DFT results

- HgPbF4 (mercury lead fluoride) (P4/mmm, No. 123): DFT (LDA) (remark: doubtful: the cell and its end members may not have kept one structure) energy relative to the composition-weighted average of PbF2 and HgF2 in their Fm-3m forms -8.490 meV/atom